Simulation summary

1. wurtzite GaN, S_{N}-Mn_{Ga} pair, charge state +1, Cs symmetry: HSE06 at r2SCAN's lattice interatomic distance d_S–Ga from the defect S, averaged over 3 adjacent Ga atoms 2.244 Å